B on a lattice site adjacent to C at an interstitial site (B_Si–C_i) in Si (+1 charge state, C_3v configuration) was studied in PBEsol at r2SCAN's lattice (remark: the structure may be metastable in r2SCAN), where its bond length B-C (at the defect, 64-site cell, one k-point) equals 1.434 Å.